Calculated properties

compound & space group & case & theory & remark & result \\
\hline
monoclinic HfO$_2$ & - & tantalum-carbon pair (Ta$_{\mathrm{Hf}}$–C$_{\mathrm{O}}$), charge -2, spin 1/2, on the O site with 4 Hf at a mean 2.20 Å, about C1 symmetry, nucleus: Hf with 7 O at 2.05 to 2.27 Å, 3.4 Å from the atom with the most spin & DD-PBE0 on HSE06 geometries & - & net spin on the atom (in its Voronoi cell) 0.009 electrons \\
3C-SiC & F$\bar{4}$3m, No. 216 & copper dopant on a silicon site (Cu$_{\mathrm{Si}}$), 3C polytype, charge +1, spin 1, about C3v symmetry, nucleus: Cu with 4 C at 2.00 to 2.03 Å, part of the defect and with the most spin & PBEsol on HSE06 geometries & - & net spin on the atom (in its Voronoi cell) 0.399 electrons \\
HfZrO4 & Pc & F on O's site next to F on O's site, polar orthorhombic phase, Hf and Zr in alternate (001) planes, charge +1, spin 1/2, on the O site with 1 Hf and 2 Zr at a mean 2.11 Å and the O site with 2 Hf and 1 Zr at a mean 2.11 Å, about C1 symmetry, nucleus: Zr with 7 O at 2.06 to 2.26 Å, 3.42 Å from the atom with the most spin & DD-PBE0 on HSE06 geometries & this charge is never the stable one & net spin on the atom (in its Voronoi cell) 0.021 electrons \\
Si & - & chromium-zinc pair (Cr$_{\mathrm{i}}$–Zn$_{\mathrm{Si}}$), charge 0, spin 2, about Cs symmetry, nucleus: Si with 4 Si at 2.33 to 2.36 Å, 4.88 Å from the atom with the most spin & hybrid DFT (HSE06) & - & net spin on the atom (in its Voronoi cell) 0.021 electrons; net s spin on the atom (in its PAW sphere) 0.004 electrons; net p spin on the atom (in its PAW sphere) 0.006 electrons; net d spin on the atom (in its PAW sphere) 0.001 electrons \\